Calculated properties

La4GeP2(110) surface in Cmcm, no. 63, 8.1 Å film
functional: DFT-r2SCAN
surface energy: 1.0 J/m²